Within r2SCAN+rVV10, Cs3PrY2Se6 (C2/m) is found to have a heat of formation of -2.0 eV per atom.
TiPd4Zn2Ga (P4/mmm) was studied in r2SCAN, where its C11 equals 262 GPa, its C12 equals 83.4 GPa, its C13 equals 145 GPa, its C33 equals 217 GPa, its C44 equals 68.7 GPa and its C66 equals 8.6 GPa.
Cs2RbRuO4 (C2) was studied in r2SCAN shifted to the HSE06 gap, where its calculated blueshift of the absorption onset from the bandgap equals 0.24 eV, its direct absorption onset at α = 10 μm⁻¹ equals 2.59 eV, its direct optical absorption coefficient α at λ = 589 nm equals 0.00 per μm and its ideal solar cell efficiency for a 0.5 μm thick absorber with direct absorption only equals 12.9 %.
Within r2SCAN, CoIr2Ga3 (P4/mmm) is found to have a hyperbolic bandwidth of 0.00 eV and an average interband ε₂ between 800 and 2500 nm of 25.
AgGaAl2 (P4/mmm) was studied in r2SCAN, where its cell volume per atom equals 17 Å³/atom.
Rh3Ge2 (P-3m1) was studied in r2SCAN, where its cell volume per atom equals 15 Å³/atom.
Within HSE06, CuZrS3 (P2_1/m) is found to have a calculated band gap of 0.8 eV.
Ca3ZnIn3 (C2/m) was studied in r2SCAN, where its g(EF) equals 0.53 per eV per atom.
Within r2SCAN, Sc2AlN (P63/mmc) is found to have a g(EF) of 0.54 per eV per atom.
NaCrAs2O7 (C2) was studied in HSE06, where its calculated minimum direct energy gap equals 4.61 eV.
Within r2SCAN+rVV10, Tb8CrTe13Cl (Cmc2_1) is found to have a per-atom electron population of the occupied Tb(5d) states of 2.0, a per-atom electron population of the occupied Cr(3d) states of 4.8, a band center ε_3d − EF of occupied Cr states of -2.20 eV, a per-atom electron population of the occupied Te(5s) states of 1.7, a band center ε_5s − EF of occupied Te states of -11.15 eV and a per-atom electron population of the occupied Te(5p) states of 4.5.
Within r2SCAN+U, Bi2CuFeO6 (R3) is found to have a ∂Eg/∂p of 10.6 meV/GPa, a calculated dE_g/d ln V of -1.25 eV, a calculated dE_g^dir/d ln V of -1.47 eV, a logarithmic volume derivative of the magnetic moment of 0.18 and a bulk modulus under hydrostatic loading of 117 GPa.
Fr2MnBr6 (Fm-3m) was studied in r2SCAN+U+rVV10, where its total magnetic moment per atom equals 0.0 μB/atom.
La3AgGa3Ge2 (P-62m) was studied in r2SCAN, where its imaginary dielectric function ε2 (interband only) at 0.5 eV equals 49, its imaginary dielectric function ε2 (interband only) at 0.75 eV equals 52, its imaginary dielectric function ε2 (interband only) at 1 eV equals 38, its imaginary dielectric function ε2 (interband only) at 1.25 eV equals 31, its imaginary dielectric function ε2 (interband only) at 1.5 eV equals 30 and its imaginary dielectric function ε2 (interband only) at 2 eV equals 30.
Zr2ZnSi (Amm2) was studied in r2SCAN, where its average interband ε₂ between 800 and 2500 nm equals 22.
Within HSE06, K2CaHfSe4 (P2/m) is found to have a calculated minimum direct energy gap of 1.70 eV, a calculated band gap with SOC of 1.63 eV and a calculated direct band gap with SOC of 1.63 eV.